DFT results

r²SCAN+rVV10 gives the reaction B2H6 → B2H5* + H* (opening one of the surface's Si-Si bonds) on Si(100)-(2×1), with one H on each dimer atom (1.18 nm² cell) (remark: this method missed its lab check on barriers; a lower path may exist) a barrier height measured from the adsorbed state of 2.99 eV and a transition-state energy relative to the separated reactants of 2.80 eV.
rev-vdW-DF2//r²SCAN+rVV10 gives the reaction O-H* + Al(iBu)3 → O-Al(iBu)2* + isobutane (Al(iBu)3 = triisobutylaluminium) on amorphous SiO2 with 4.1 OH per nm² (1.45 nm² cell) (remark: r2SCAN+rVV10 missed its lab check on barriers; one patch of a glass that a learned potential made; the adsorbed and transition states count from slightly different forms of the surface; the reference surface relaxed to a lower form; the slab has a lower form) a barrier height measured from the adsorbed state of 0.38 eV.
r²SCAN+rVV10 gives the reaction SiCl2* → SiCl* + Cl* (decomposition of an adsorbed fragment; the group's Cl moves to a surface Ge atom that is bonded to its site) bridging neighbouring atoms of two dimers in one row (Ge and Ge) on Ge-terminated Si(001)-(2×1), clean apart from the reaction site, with Ge as the top atomic layer (cell cross-section 2.36 nm² parallel to the surface) (remark: this method missed its lab check on barriers; the reference surface relaxed to a lower form) a ΔE‡ of 0.73 eV and an Ea,rev of 0.67 eV.
RPBE//r²SCAN+rVV10 predicts that the etch step (*N)2SiF2 + NH3(g) → (*N)SiF2(NH2) + *NH (NH3 breaking the Si-N back bond; once the site has reacted with 1 HF; the site also has a dative bond to *NH2) on β-Si3N4(0001) with 6.0 × 10^14 cm⁻² NH2 and 6.0 × 10^14 cm⁻² NH (simulation cell with a 1.50 nm² cross-section parallel to the surface) (remark: r2SCAN+rVV10 missed its lab check on barriers) has a barrier height measured from the adsorbed state of 1.76 eV and a transition-state energy relative to the separated reactants of 1.66 eV.
RPBE//r²SCAN+rVV10 gives the ligand transfer F* + GaCl3 → Cl* + GaFCl2, which hands Cl to a top Hf atom (originally bonded to 5 F and 3 O) on fluorinated m-HfO2(-111) with 18.3 F/nm² (simulation cell with a 1.31 nm² cross-section parallel to the surface) (remark: r2SCAN+rVV10 missed its lab check on barriers; a higher saddle may lie on the way; other bonds change too; the starting site has a lower form; the surface is metastable, as it has a lower form) a barrier height measured from the adsorbed state of 0.84 eV, a transition-state energy relative to the separated reactants of 1.24 eV, an activation energy of the reverse reaction, measured from the adsorbed products of 0.23 eV and an overall barrier including desorption (largest rise from any state to a later one) of 1.24 eV.